First-principles data

formula	system	method	remark	result
first-layer C_Si antisite with one dangling bond and three C nearest neighbors close to the SiO$_{2}$ interface on the polar surfaces of 4H-SiC (model 4)	4H-SiC(0001) Si-face/SiO$_{2}$, interface no. 1, 1.1 Å on the semiconductor side	r2SCAN meta-GGA	one site in one model; the same calculation in HSE06 failed its lab check	effective U for charge state 0 1.83 eV
V_O defect in the interface region of SiO$_{2}$ on Si(001)	d = 0.6 Å from interface 2 into a-SiO$_{2}$, local coordination 2 × Si	TASK	one site in one model; the same calculation in HSE06 missed its lab check	effective U for charge state +1 -1.78 eV
one N atom replacing one O atom in amorphous In-Zn oxide (In:Zn atomic ratio 2:1)	mean over 4 sites with 4 In around the replaced O	HSE06 hybrid DFT	a learned potential made the glass; not checked against measurements, and a related check on crystals missed; a single hole may be bound too weakly	correlation energy U including structural relaxation -0.52 eV
single N-for-O substitution in an amorphous InGaZnO$_{4}$ model obtained by cooling at 270 K ps⁻¹	O site, original bond lengths 1.82 Å (Ga), 2.14 Å (In), 2.32 Å (In)	HSE06 (relaxed in HSE06)	a learned potential made the glass; not checked against measurements, and a related check on crystals missed; one site in one model	correlation energy U including structural relaxation -0.74 eV
near-interface Si dangling bond (back bonds: 2 Si, 1 O) in a Hf$_{0.5}$Zr$_{0.5}$O$_{2}$/SiO$_{2}$/Si(001) stack	depth 0.6 Å in the Si, upper (001) face against SiO$_{2}$, interface 1	HSE06 hybrid DFT	one site in one model; this method failed its lab check	effective U for charge state 0 0.94 eV
interstitial O in non-crystalline In-Ga oxide of metal ratio In:Ga = 1:2	site with a peroxo group for q = 0, binding Ga (1.83 Å) and In (2.26 Å) through one O, and two In (2.14, 2.45 Å) through the other	HSE06 hybrid DFT	a learned potential made the glass; not checked against measurements, and a related check on crystals missed; a single hole may be bound too weakly; one site in one model; includes a lasting rearrangement of the glass	correlation energy U including structural relaxation -0.66 eV
O vacancy in the vicinity of the a-SiO$_{2}$/a-Hf$_{0.5}$Zr$_{0.5}$O$_{2}$ interface	d = 5.6 Å from interface 1 into a-Hf$_{0.5}$Zr$_{0.5}$O$_{2}$, local coordination 3 × Zr	HSE06 hybrid DFT	one site in one model; not converged with the cell's size; this method missed its lab check	effective U for charge state 0 0.28 eV; effective U for charge state -1 0.13 eV
interstitial F near the interface of amorphous HfO2 on amorphous InGa3Zn2O8	0.1 Å into the amorphous HfO2 from interface 1, bonded to 1 Hf + 1 Zn at charge +1, bonded to 2 Hf + 1 Zn at charge -1	TASK	one site in one model; the same calculation in HSE06 missed its lab check	effective U for charge state 0 0.61 eV
one N atom replacing one O atom in amorphous In-Ga oxide (In:Ga atomic ratio 2:1)	O site, originally CN = 3 with r(O–Ga) = 1.86, 1.94 Å and r(O–In) = 2.26 Å	HISS	a learned potential made the glass; not checked against measurements, and a related check on crystals missed; a single hole may be bound too weakly; one site in one model	correlation energy U including structural relaxation -0.77 eV
O-site N dopant in amorphous InGaZnO (In/Ga/Zn = 3/1/1)	O site originally coordinated by three Zn (1.96, 2.06, 2.14 Å) and one In (2.08 Å)	HSE06 (relaxed in HSE06)	a learned potential made the glass; not checked against measurements, and a related check on crystals missed; one site in one model	correlation energy U including structural relaxation 0.37 eV
self-trapped holes (a peroxide at charge +2) in amorphous In-Ga oxide (In:Ga = 1:1)	on atoms within a few Å of an O site at the top of the valence band, originally bonded to Ga at 1.82 Å, Ga at 1.88 Å, In at 2.26 Å	HSE06 hybrid DFT	a learned potential made the glass; not checked against measurements, and a related check on crystals missed; a single hole may be bound too weakly; one site in one model	correlation energy U including structural relaxation -0.51 eV
self-trapped-hole peroxide state (q = +2) in a-In-Ga-Zn-O with In:Ga:Zn = 4:1:1	on atoms within a few Å of an O site at the top of the valence band, originally bonded to Ga at 1.83 Å, Zn at 1.94 Å, Zn at 2.10 Å, In at 2.17 Å	HSE06 hybrid DFT	a learned potential made the glass; not checked against measurements, and a related check on crystals missed; a single hole may be bound too weakly; one site in one model; includes a lasting rearrangement of the glass; a lower form of another sort isn't counted	correlation energy U including structural relaxation -1.05 eV